First-principles data

formula, symmetry, system, theory, remark, result
GaAl3B2N6, "Cm, no. 8", "V_{B}^0 (site 2 of 2), 36-atom cell, from the pure elements", LDA, doubtful: it includes the strain energy of another functional's geometry, formation energy 7.50 eV
BaHg, "Pm-3m, no. 221", "(110) face, 11.6 Å film", PBEsol, -, work function 2.62 eV
BeSiAs2, "R3m, no. 160", -, vdW-DF-cx, doubtful: the gap is so narrow that the bands may be crossed or inverted, calculated band gap 0.12 eV
Mg2Sc2InGaC4, "I-42m, no. 121", -, rSCAN, -, formation energy 0.37 eV per atom
WMo3TeS7, "Pm, no. 6", -, MACE-MPA-0 (machine-learned potential), doubtful: it includes the strain energy of another functional's geometry, energy of mixing from WMo3Te8 and WMo3S8 in the Pm structure -3.549 meV/atom
LaYO3, "P3m1, no. 156", "(11-20) face, 5.7 Å film", PBE, -, ionization potential 3.84 eV
B1 CdO, -, "(001) face, 21.5 Å film", PBE+D3(BJ), -, work function 5.02 eV
MnFeNi2, "P4/mmm, no. 123", "(110) face, 5.6 Å film", PBEsol, -, net magnetic moment 2.02 μB per atom